First-principles data

Formula & Case & Method & Remark & S 3p contribution to the orbital occupied by the extra electron in the fragmented anion [%] & C 2p contribution to the orbital occupied by the extra electron in the fragmented anion [%] & H 1s contribution to the orbital occupied by the extra electron in the fragmented anion [%] & Root-mean-square radius of the orbital occupied by the excess electron in the dissociated anion [angstrom] \\
\hline
gaseous BMe3(SMe2) & name: (dimethyl sulfide)trimethylboron & ωB97M-V//ωB97X-D3(BJ) & the ion is at best metastable & 80 & 12 & 5 & 1.9 \\